Simulation summary

compound; symmetry; system; method; result; experiment
cubic MoOSe; P213, #198; -; DFT-PBEsol; "ρ 7.370 g/cm³; nearest-neighbor distance averaged over all atoms 2.232 Å; a 5.562 Å; mean Mo-site bond distance (CN = 3) 2.057 Å"; -
orthorhombic ruthenium cobalt iridium silicide RuCo2IrSi8; Pmmm, #47; -; DFT-PBEsol; "ρ 6.438 g/cm³; nearest-neighbor distance averaged over all atoms 2.321 Å; a 3.769 Å; unit cell dimension b 5.771 Å; cell length c 7.540 Å; mean Ir-site bond distance (CN = 8) 2.464 Å"; -
rhombohedral WMg6TeO12; R-3, #148; -; DFT-r2SCAN; "ρ 4.947 g/cm³; nearest-neighbor distance averaged over all atoms 1.945 Å; a 8.562 Å; cell length c 10.30 Å; mean W-site bond distance (CN = 6) 1.924 Å"; -
tetragonal lithium indium telluride LiInTe2; I4/mcm, #140; -; DFT-PBE; "ρ 5.266 g/cm³; nearest-neighbor distance averaged over all atoms 2.996 Å; a 8.156 Å; cell length c 7.147 Å; mean Li-site bond distance (CN = 10) 3.482 Å"; LiInTe2 (tetragonal, I-42d): density = 4.87 g/cm³
hexagonal SbAsP2Cl2; P-6m2, #187; -; PBE+D3(BJ); "ρ 3.734 g/cm³; nearest-neighbor distance averaged over all atoms 2.636 Å; a 3.826 Å; cell length c 11.56 Å; mean As-site bond distance (CN = 6) 2.484 Å"; -
NaKO; F-43m; -; DFT-PBE; "ρ 2.284 g/cm³; nearest-neighbor distance averaged over all atoms 2.642 Å; a 6.100 Å; mean K-site bond distance (CN = 4) 2.642 Å"; -
zinc-blende SiGe; F-43m; -; DFT-PBE; "ρ 3.811 g/cm³; nearest-neighbor distance averaged over all atoms 2.425 Å; a 5.599 Å; minimum distance from Si to any other atom 2.425 Å"; -
trigonal vanadium molybdenum nitride VMoN2; P-3m1, #164; P-3m1-type order, 12% pairs of dissimilar atoms; DFT-PBEsol; "ρ 7.949 g/cm³; nearest-neighbor distance averaged over all atoms 2.091 Å; a 2.781 Å; cell length c 21.82 Å"; -
L12 InLa3; -; (110) biaxial strain, ε = -1%; DFT-PBE; "ρ 6.825 g/cm³; nearest-neighbor distance averaged over all atoms 3.554 Å; shortest La–X distance (X in the first shell) 3.554 Å; distance from La to its farthest first-shell neighbor 3.619 Å; strain perpendicular to the (110) plane 0.802 %"; -
orthorhombic calcium magnesium titanium oxide CaMgTi2O6; Imm2, #44; -; DFT-PBEsol; "ρ 4.015 g/cm³; nearest-neighbor distance averaged over all atoms 1.969 Å; a 5.411 Å; unit cell dimension b 7.449 Å; cell length c 5.256 Å; mean Mg-site bond distance (CN = 12) 2.661 Å"; -
orthorhombic AlC2N; P2221, #17; -; DFT-PBEsol; "ρ 3.347 g/cm³; nearest-neighbor distance averaged over all atoms 1.673 Å; a 3.820 Å; unit cell dimension b 4.336 Å; cell length c 3.894 Å; mean Al-site bond distance (CN = 4) 1.892 Å"; -
cubic ordered Ba0.5Sr0.5HfO3; Fm-3m, #225; -; DFT-r2SCAN; "ρ 7.959 g/cm³; nearest-neighbor distance averaged over all atoms 2.239 Å"; -
cubic potassium chromium silver bromide K2CrAgBr6; Fm-3m, #225; -; DFT-PBEsol; "ρ 4.167 g/cm³; nearest-neighbor distance averaged over all atoms 2.759 Å; a 10.46 Å; mean Cr-site bond distance (CN = 6) 2.494 Å"; -
trigonal ordered Cd0.25Hg0.75S0.5Se0.5; P3m1, #156; -; DFT-PBEsol; "ρ 7.180 g/cm³; nearest-neighbor distance averaged over all atoms 2.571 Å; a 4.245 Å; cell length c 13.88 Å; mean Hg-site bond distance (CN = 4) 2.602 Å"; -
Pb3SiC2; P3m1; -; r²SCAN+rVV10; "ρ 9.181 g/cm³; nearest-neighbor distance averaged over all atoms 2.196 Å; a 3.325 Å; cell length c 12.72 Å; average Pb-site bond length (first coordination sphere) 2.575 Å"; -
monoclinic Mg6S3Se2Te; Cm, #8; -; DFT-PBEsol; "ρ 2.888 g/cm³; nearest-neighbor distance averaged over all atoms 2.494 Å; a 15.25 Å; unit cell dimension b 4.181 Å; cell length c 9.825 Å; β (conventional cell) 104.5 deg"; -